compound & symmetry & method & result \\
\hline
Mn₅O₈ & C2/m & r²SCAN+U & electron mass (at 13° from the normal to the ab plane) 1.4 m_e; electron mass (along b) 1.9 m_e; electron mass (at 13° from a) 3.8 m_e \\
Na₃Pr₂TmSe₆ & C2/m & r²SCAN+rVV10 & electron mass (along a) 0.46 m_e; electron mass (along b) 0.46 m_e; electron mass (normal to the ab plane) 0.64 m_e \\